First-principles data

When a Si atom (bonded to 2 H and 2 I) of intact adsorbed SiH2I2 on bare Co(0001) (coverage 1.19 per nm²) is calculated with RPBE ΔSCF on r²SCAN+rVV10 geometries (remark: not checked against measurements; at best metastable, as a reacted form is lower), the work-function-corrected Si 2p3/2 BE shift (adsorbate-free surface Φ added) relative to Si coordinated by 2 H and 2 I in gas-phase SiH2I2 is -2.46 eV.
When the short-circuited TiN(111)/Pca2_1-Hf0.5Zr0.5O2(001)/TiN(111) heterostructure with each electrode terminated by its N plane (cation-ordered alloy, 8 cation planes thick, rocksalt TiN coherently strained to the film, sharp interfaces, no domain walls, P with respect to cubic fluorite, oxygen excess of 1/2 per outermost cation at the upper interface, P away from that interface) is calculated with r²SCAN+rVV10 (remark: not checked against measurements; an electrode reconstructed), the polarisation perpendicular to the film for its central atomic structure at E = 0, relative to Fm-3m fluorite is 65.0 μC cm⁻², the mid-film electric displacement is 68.2 μC cm⁻² and the ε_zz at the film center (relative to bulk at the same in-plane lattice) is -0.6 %.
We ran r²SCAN on r²SCAN+rVV10 geometries on a C atom (in C5H5MgO3; bonded to H and 2 C; C-C 1.36 to 1.50 Å) of the adsorbed product of the step O-Mg(C5H5)* + O3 → O-Mg(C5H5O3)* (earlier: MgCp2 binds at O-H and loses Cp as CpH) on hydroxylated MgO(111), with 13.1 bridging OH per nm² (coverage 1.09 per nm²) (remark: the product may have lower forms) and found that its ground-state Bader charge of C is -0.12 e, its q_Bader(C) with the core hole (hole charge included) is -1.23 e and its extra electrons in the adsorbate's Bader volumes with the core hole relative to the ground state (overestimate of charge transfer) is 0.10.
We ran r²SCAN on an In atom (bonded to 5 O; to 6 O without the defect; 2.14 Å from the defect) at an O vacancy (charge 0; the missing O was bonded to 3 In and 1 Ga; nearest metals In at 1.9 Å, In at 2.1 Å, In at 2.4 Å, Ga at 2.4 Å and Ga at 3.7 Å) in amorphous phase of In-Ga-Zn-O with 3:2:1 cation stoichiometry (remark: such values missed their lab check, which had only other elements; a learned potential made the glass; it may ionize in a larger cell) and found that its ¹¹⁵In C_Q is 225 MHz and its quadrupolar asymmetry is 0.87.
We ran optB88-vdW//rev-vdW-DF2 on Zn(C2H5)F* → Zn(C2H5)* + F* on Pt(111) (remark: the same calculation in rev-vdW-DF2 missed its lab check; the top lies below the separated reactants or products) and found that its barrier height from the adsorbed reactant to the transition state is 0.35 eV and its E_a,app (from the gas-phase reactant) is -0.88 eV.
We ran BEEF-vdW on rev-vdW-DF2 geometries on an ordered monolayer of the amine C12H27N (R-NH2 → RNH2*, R = dodecyl) on unmodified titanium (0001) (remark: this kind of calculation missed its lab check; r2SCAN+rVV10's magnetism here may be an artefact; at one density or more, without spin, though the layer may be magnetic) and found that its grafting density giving the lowest per-molecule energy (of 3.85, 4.49 and 5.39) is 4.49 molecules/nm².
When O at an interstitial site in amorphous In-Ga-Zn oxide (In:Ga:Zn = 2:1:2 at. ratio) (at a site where it rests at charge 0 as a peroxide ion, with O bonded to Zn at 1.99 Å, Zn at 2.05 Å, and O bonded to Ga at 2.10 Å, In at 2.24 Å, Zn at 2.25 Å) is calculated with HSE (remark: a learned potential made the glass; not checked against measurements, and a related check on crystals missed; a single hole may be bound too weakly; one site in one model), the effective correlation energy U is -1.35 eV.
We ran r²SCAN on the recoil ejection of I from the surface of hydrogen-terminated silicon (111) surface (one H per topmost atom) after replacing 7.8 hydrogen atoms per square nanometer with iodine (1.15 nm² slab at 0 K, outermost I launched along the outward normal, 1 bond to substrate Si) (remark: this method missed its lab check on differences between elements' cohesive energies) and found that its energy cost of removing a neutral iodine atom with all atomic positions fixed is 2.37 eV.
When an In atom (bonded to 6 O; 2.85 Å from the defect) at interstitial H (charge -1; as a hydroxyl; nearest metals Ga at 2.4 Å, In at 2.7 Å, In at 2.7 Å, In at 2.9 Å and In at 3.1 Å) in amorphous phase of In-Ga-Zn-O with 4:1:1 cation stoichiometry is calculated with r²SCAN (remark: not checked against measurements; a learned potential made the glass; metals trap two of the electrons, and in HSE06 such forms are almost never as stable as charge +1; includes a lasting rearrangement of the glass; without the cell's charged background, about 0.2 eV higher per unit of positive charge; with the core hole its sign may differ), the initial-state In 1s binding energy relative to the average for indium in the defect-free film is 0.29 eV and the defect-induced initial-state shift in the In 1s binding energy of the same atom is 0.04 eV.
When the etch step CH3Cl(g) → CH3 (on 3 Ni) + Cl (on 3 Ni) (CH3Cl breaking its C-Cl bond) on Ni (111) surface, no adsorbates (0.83 nm² surface cell) is calculated with rev-vdW-DF2//r²SCAN+rVV10 (remark: not checked against measurements), the barrier height measured from the adsorbed state is 0.51 eV, the E_TS relative to the separated reactants is 0.05 eV, the reverse barrier is 1.91 eV and the overall energy barrier (largest energy rise from any state to any later state) is 0.51 eV.
When the bond scission step CoH(PF3)4* → Co(PF3)4* + H* on the Co/Si-terminated (100) facet of CoSi at an initial coverage of 5.1 P* per nm² (surface cell area 1.56 nm²) is calculated with RPBE//rev-vdW-DF2 (remark: the surface itself rearranges), the reverse reaction barrier with respect to separately adsorbed products is 0.67 eV.
We ran r²SCAN on a Zn atom (bonded to 4 O; 3.97 Å from the defect) at interstitial H (charge +1; as a hydroxyl; nearest metals Ga at 2.4 Å, Zn at 2.6 Å, Ga at 3.2 Å, Zn at 3.4 Å and Zn at 3.6 Å) in amorphous gallium zinc oxide with an atomic Ga:Zn ratio of 1:1 (remark: such values missed their lab check; a learned potential made the glass; includes a lasting rearrangement of the glass) and found that its C_Q (e²qQ/h) of ⁶⁷Zn is 21.1 MHz and its quadrupolar asymmetry is 0.39.
We ran PBEsol on r²SCAN+rVV10 geometries on a slab model of the orthorhombic Pca21 HfO2 (111) surface (free-standing, 6 cation layers) (polar axis c, 1×2 cell, 2 OH⁻ on the positive face and 2 H⁺ on the negative face, doped with 1 Si for Hf per 90 Å² cell, dopants in the middle layers) (remark: not checked against measurements; sensitive to the arrangement of H; its sign can depend on which middle layer the dopants took) and found that its Δ[E_vac(+P face) − E_vac(−P face)] on doping is -0.10 eV.
We ran binary-encounter-Bethe (BEB) theory on G0W0 levels//ωB97X-D3(BJ) on gaseous LaH(NEtMe)2 (name: bis(ethylmethylamido)hydridolanthanum) (remark: not checked against measurements) and found that its σ_max (total electron-impact ionization) is 30.8 Å² and its electron energy E_max at peak ionization cross section is 69 eV.
When a T-phase (P42/nmc) Hf0.5Zr0.5O2 (001) film with 6 layers of metal ions and vacuum on both sides (indices based on a 3.6 × 3.6 × 5.2 Å unit cell, alternating Hf/Zr layers, 2 substitution(s) of 2 F for one O per 26 Å² on each side) is calculated with HSE06 on r²SCAN+rVV10 geometries (remark: not checked against measurements; it may have no barrier to the lower form; only metastable), the surface energy per unit area (mean of both faces, relative to the crystal and free HF and H2O at 0 K) is -0.84 J/m2 and the total energy referenced to the monoclinic (P21/c) bulk crystal and isolated HF and H2O at T = 0 K is -99.1 meV per cation.
We ran ωB97M-V/SMD//B3LYP-D4 on the aqueous oxidation of the Ge-Ge bond of Ge(OH)3-GeH3 (a cluster model of germanium) by ClO⁻ (3 further explicit waters, etchant at 1 mol/L, one-step oxidation) (remark: this method missed its lab check) and found that its ΔE_elec of the reactant complex vs. separated reactants is -52.0 kJ mol⁻¹, its electronic energy of the transition state relative to the separated reactants (2 Ge-O bonds form, Ge-Ge breaks and O-Cl breaks) is 4.6 kJ/mol and its product complex (PC) electronic energy relative to infinitely separated reactants is -421.2 kJ mol⁻¹.
When CHF3 on an unpassivated rutile SnO2(110) surface (molecularly adsorbed at 0.78 per nm²) is calculated with ωB97M-V//r²SCAN+rVV10 (remark: not checked against measurements; depends on the slab's thickness), the adsorption energy (negative if bound) is -0.81 eV.
We ran r²SCAN+rVV10//rev-vdW-DF2 on Ti(N(CH3)2)3Cp adsorbed on Si-terminated C54-TiSi2(111) precovered with 8.8 Cl per nm² (surface cell area 1.82 nm²) (remark: the same calculation in rev-vdW-DF2 missed its lab check on clean surfaces; may include a further rebuilding of the surface; it binds differently on the clean surface) and found that its adsorption energy difference from the bare surface (positive if weaker) is 0.58 eV.
When Zn on the Si site (Zn_Si) in beta-Si3N4 (neutral defect with 2 unpaired electrons, concentration 1 × 10²⁰ cm⁻³, directionally averaged) is calculated with PBEsol (partly with r²SCAN force constants) + T-matrix and Boltzmann transport (remark: the same calculation in r2SCAN missed its lab check; leaves out scattering by the defect's spin or reorientation; may not be converged in the phonon mesh; this method makes the pure crystal's conductivity far too high; the force constants are rough; sensitive to a small gap between the defect's levels), the lattice thermal conductivity at 300 K with defect scattering from the mass difference only is 111 W/m-K and the κ_lat at 300 K with the defect modeled as a pure force-constant perturbation is 66.0 W/m-K.
When an unsupported 0.4-nm-thick nanosheet with (010) faces, made of orthorhombic Ru2Si (Pnma) (conduction along [100] at 300 K, 2 atomic planes thick) is calculated with PBEsol on rescaled r²SCAN geometries (remark: not checked against measurements; very sensitive to the Fermi level), the G_ball/W is 2.55 G₀/nm, the area-specific ballistic conductance G_bal/A is 0.496 ×10¹⁵ S/m², the conductance per unit cross section relative to bulk in the ballistic limit is 0.963 and the σ/σ_bulk in the constant relaxation time approximation with τ = τ_bulk is 0.984.
When O migration by the interstitial mechanism in Mo2C (Pbcn) (in the slowest direction, along [100]) is calculated with r²SCAN+rVV10 + harmonic transition-state theory on rescaled r²SCAN geometries and vibrations (remark: not checked against measurements; the lowest interstitial has a host atom off its site, which may take a high barrier to reach; in the undisturbed crystal it would dissolve less, bind to vacancies more strongly and perhaps move faster; most of the impurity would be trapped at vacancies, so a measured diffusivity would be lower; reaching this path from the most stable site may cost more), the log₁₀ D (D in m²/s) at 100 °C is -33.4, the log₁₀ D (D in m²/s) at 400 °C is -21.3, the log₁₀ D (D in m²/s) at 800 °C is -15.7, the diffusion E_a (local Arrhenius slope, 400 °C) is 2.01 eV and the log₁₀[D₀/(m² s⁻¹)] at 400 °C is -6.3.
We ran CCSD(T)//ωB97X-D3(BJ) on the gas-phase dissociative ionization e⁻ + ZnMe(SiMe3) → Zn(SiMe3)⁺ + CH3 + 2 e⁻ (remark: not checked against measurements) and found that its 0 K thermochemical threshold energy is 9.00 eV.
We ran r²SCAN ΔSCF on HSE06 geometries on a Si atom (bonded to 1 F at 1.60 Å and 3 C at 1.88 Å; bonded to the added F; 0.8 Å into the 4H-SiC from the interface at the Si face (0001) of 4H-SiC) at a Si dangling bond (backed by three C) with added F (charge 0; at the interface at the Si face (0001) of 4H-SiC) in a stack of SiO2/4H-SiC structure (polar faces) after nitridation (remark: atoms' shifts narrowly missed their lab check; one small model of the interface; the frozen core made Si's shifts 12% too large in test molecules) and found that its ΔBE(Si 2p) vs. the interior average of defect-free 4H-SiC is 0.88 eV.
We ran r²SCAN on cation-codoped polar orthorhombic Hf0.5Zr0.5O2 containing Mg (6.25% of cation sites) and W (6.25% of cation sites) (zero stress, single Hf14Zr14Mg2W2O64 SQS cell, homogeneous polarization switching with polar and spacer layers interchanged) (remark: the same calculation in r2SCAN+rVV10 missed its lab check; another path to the same state is lower; real films switch at far lower fields) and found that its E_c,int from the path's maximum slope, forward direction is 15.8 MV/cm and its backward intrinsic coercive field (maximum-slope estimate from the switching path) is 9.2 MV/cm.
When B-O hydrolysis in [BF3-OSiH3]⁻, a cluster representing borosilicate glass (aq) (in neat water with 3 additional explicit waters, direct route without adduct formation) is calculated with DLPNO-CCSD(T)/CBS//B3LYP-D4 plus ωB97M-V/SMD solvation (remark: this method missed its lab check; the change with temperature is unreliable), the log10 k (Eyring, per bond, k in s⁻¹, 80 °C, pure water) is -11.7 and the log10 k (Eyring, per bond, k in s⁻¹, 160 °C, pure water) is -8.3.
When interstitial O in amorphous In-Ga oxide (In:Ga = 1:5) (at a site where it rests at charge 0 as a peroxide ion, with O bonded to Ga at 1.87 Å, Ga at 2.12 Å, and O bonded to Ga at 1.89 Å, Fermi level at the conduction band minimum, against ½O2) is calculated with DD-PBE0 (remark: a learned potential made the glass; not checked against measurements, and a related check on crystals missed; a single hole may be bound too weakly; one site in one model; includes a lasting rearrangement of the glass), the E_form, charge state -1 is -0.58 eV.
We ran r²SCAN on an O atom (bonded to 2 In and 1 Zn; 2.88 Å from the defect) at an O vacancy (charge +2; the missing O was bonded to 2 Ga and 1 Zn; nearest metals Ga at 2.0 Å, Zn at 2.1 Å, Zn at 2.7 Å, Ga at 3.2 Å and Ga at 3.2 Å) in amorphous phase of In-Ga-Zn-O with 2:3:1 cation stoichiometry (remark: not checked against measurements; a learned potential made the glass; includes a lasting rearrangement of the glass; without the cell's charged background, about 0.2 eV higher per unit of positive charge; with the core hole its sign may differ) and found that its initial-state O 1s binding energy relative to the average for oxygen in the defect-free film is -0.29 eV and its defect-induced initial-state shift in the O 1s binding energy of the same atom is 0.27 eV.
When a surface Ga atom (bonded to 3 As, and to F of the adsorbate; 2.7 Å below the adsorbate-free surface's top heavy atom) beside reacted NF3 (split into F2N (on As) and F (on Ga and In)) on clean (110)-oriented In0.5Ga0.5As surface (adsorbate coverage of 0.69 per nm²) is calculated with PBEsol ΔSCF on r²SCAN+rVV10 geometries (remark: its lab check passed, but had no case like this; the alloy is an ordered stand-in; other products may be lower), the Ga 2p3/2 CLS relative to the substrate component is 0.25 eV.
When (10-10) cleavage through a layer of substitutional Mn on Al sites in hexagonal AlN (P63mc) (wurtzite, 1.62 Mn atoms/nm² (1 per 4 primitive surface cells), charge-neutral supercell, cleaved across an interlayer spacing of 1.79 Å, both faces terminated by Al and N) is calculated with r²SCAN, the unrelaxed E_sep (opening δ = 0.25 Å) is 0.542 J/m2, the unrelaxed E_sep (opening δ = 0.45 Å) is 1.335 J/m2, the unrelaxed E_sep (opening δ = 0.65 Å) is 2.155 J/m2, the unrelaxed E_sep (opening δ = 0.9 Å) is 3.060 J/m2, the unrelaxed E_sep (opening δ = 1.4 Å) is 4.315 J/m2 and the unrelaxed E_sep (opening δ = 2.2 Å) is 5.189 J/m2.
When interstitial hydrogen near the interfaces of Si3N4 with the two polar faces of GaN (2.7 Å from interface 1 into the amorphous Si3N4 layer, Ga-polar GaN(0001) in contact with a-Si3N4, +2 charge state bonded to 1 N, -1 charge state bonded to 1 Si) is calculated with HSE (remark: one site in one model; the H stays a proton, with its electrons on the stack's own atoms; this method missed its lab check), the a_iso (29Si, atom with the most spin, q = 0) is -973.9 MHz.
When an O atom (bonded to 1 In and 2 Ga; 3.27 Å from the defect) at interstitial H (charge -1; as a hydroxyl; nearest metals Zn at 2.4 Å, Ga at 2.4 Å, Zn at 2.4 Å, Zn at 2.7 Å and Ga at 3.1 Å) in amorphous In-Ga-Zn oxide (In:Ga:Zn = 2:1:3) is calculated with LAK on r²SCAN geometries (remark: such values missed their lab check; a learned potential made the glass; it may ionize in a larger cell; metals trap two of the electrons, and in HSE06 such forms are almost never as stable as charge +1), the ¹⁷O quadrupole coupling constant (C_Q) is 4.39 MHz.
When a surface O atom (bonded to H and Si, and to Fe of the adsorbate; 0.1 Å above the adsorbate-free surface's top heavy atom) beside the adsorbed product of the step O-Fe(C5H5)* + H2S → O-Fe(SH)* + CpH (earlier: FeCp2 binds at O-H and loses Cp as CpH) on (101)-oriented α-cristobalite SiO2 with a single-silanol surface concentration of 4.9 × 10¹⁴ cm⁻² (adsorbate coverage of 0.61 per nm²) is calculated with HSE06 ΔSCF on r²SCAN+rVV10 geometries (remark: its lab check passed, but had no case like this; the product may have lower forms), the BE(O 1s) relative to E_vac of the surface prior to adsorption (single-line experimental calibration) is 540.16 eV and the O 1s CLS relative to the substrate component is 2.21 eV.